DFT results

compound, space group, system, lab value, method, result
ilmenite-type ZnTiO3, "R-3, no. 148", -, -, GGA-PBE, volume 10.7 Å³/atom
zinc-blende GaN, F-43m, -, "band gap = 3.3 eV (zincblende, 0 K, direct)", GW (G0W0@LDA), calculated band gap 3.05 eV
Co2CuAl, "P3m1, no. 156", -, -, GGA-PBEsol, magnetic moment 0.73 μB/atom
Tl3Br2I, P-6m2, -0.5% uniaxial strain along [0001], -, AM05, calculated band gap 1.68 eV